Computed values

| Crystal | Case | Method | net Bader charge of the copper atom in the ground state [e] | Final-state partial charge on Cu from Bader analysis, including the charge of the core hole [e] |
|---|---|---|---|---|
| clean Cu(100) surface | surface Cu atom (bonded to 8 Cu, and to N of the adsorbate; 0.1 Å above the adsorbate-free surface's top heavy atom) beside intact adsorbed NH3, coverage 0.99 per nm² | r2SCAN on r2SCAN+rVV10 geometries | 0.18 | 0.68 |